- MgZn$_{6}$O$_{7}$ [Cm], gallium atom occupying a zinc lattice site (site 3 of 6), 1 in every 18 substituted: HSE06 calculated largest spacing between adjacent energy levels near the Fermi level 2.473 eV, calculated energy of the lowest unoccupied state relative to the highest occupied state 0.000 eV
- Hg$_{3}$ZnSe$_{4}$ [I$\bar{4}$2m]: PET-OMat-S (machine-learned potential) bulk modulus 45 GPa